DFT-r2SCAN run on a-InGaZnO4 cooled at a rate of 270 × 10¹² K/s, O atom (bonded to 1 In, 1 Ga and 1 Zn; 2.79 Å from the defect) at an O vacancy holding two H (charge +2; as one H on metal and a hydroxyl; the missing O was bonded to 2 In and 2 Zn; nearest metals Zn at 1.7 Å, Zn at 1.9 Å, In at 2.9 Å, In at 3.4 Å and Ga at 3.5 Å) (remark: not checked against measurements; a learned potential made the glass; includes a lasting rearrangement of the glass; without the cell's charged background, about 0.2 eV higher per unit of positive charge; with the core hole its sign may differ) finished: initial-state O 1s core-level shift (CLS) from the mean O binding energy in the defect-free film = -0.29 eV, defect-induced initial-state shift in the O 1s binding energy of the same atom = -0.12 eV